Computed values

PBEsol barriers and modes in the five-frequency model predicts that Ag impurity in Rh at 770 °C has a common logarithm of the diffusion constant of the solute in cm²/sec of -20.21. PBEsol barriers and modes in the five-frequency model gives niobium in copper at −0.3 GPa and 535 °C (remark: positive pressure is hydrostatic tension) a common logarithm of the diffusion constant of the solute in cm²/sec of -13.96. PBEsol barriers and modes in the five-frequency model gives Sn in Ag at 400 °C and −1.5 GPa (remark: positive pressure is hydrostatic tension) a common logarithm of the diffusion constant of the solute in cm²/sec of -14.75. PBEsol barriers and modes in the five-frequency model gives Sb in Ir at 800 °C and +0.9 GPa (remark: positive pressure is hydrostatic tension) a common logarithm of the diffusion constant of the solute in cm²/sec of -21.45. PBEsol barriers and modes in the five-frequency model gives tin in rhodium at −1.3 GPa and 750 °C (remark: positive pressure is hydrostatic tension) a common logarithm of the diffusion constant of the solute in cm²/sec of -20.41. PBEsol barriers and modes in the five-frequency model predicts that tantalum in copper at −1.5 GPa and 600 °C (remark: positive pressure is hydrostatic tension) has a common logarithm of the diffusion constant of the solute in cm²/sec of -13.75. PBEsol barriers and modes in the five-frequency model gives aluminum in copper at +1.5 GPa and 620 °C (remark: positive pressure is hydrostatic tension) a common logarithm of the diffusion constant of the solute in cm²/sec of -12.88. PBEsol barriers and modes in the five-frequency model gives Cd in Ag at 550 °C and +0.4 GPa (remark: positive pressure is hydrostatic tension) a common logarithm of the diffusion constant of the solute in cm²/sec of -12.07. PBEsol barriers and modes in the five-frequency model predicts that Sb in Cu at 290 °C and +1 GPa (remark: positive pressure is hydrostatic tension) has a common logarithm of the diffusion constant of the solute in cm²/sec of -16.95. PBEsol barriers and modes in the five-frequency model gives indium in silver at −1.5 GPa and 505 °C (remark: positive pressure is hydrostatic tension) a common logarithm of the diffusion constant of the solute in cm²/sec of -13.43. PBEsol barriers and modes in the five-frequency model gives gallium in silver at −1.5 GPa and 415 °C (remark: positive pressure is hydrostatic tension) a common logarithm of the diffusion constant of the solute in cm²/sec of -14.49. PBEsol barriers and modes in the five-frequency model gives Sb impurity in Ag at 300 °C a common logarithm of the diffusion constant of the solute in cm²/sec of -15.70.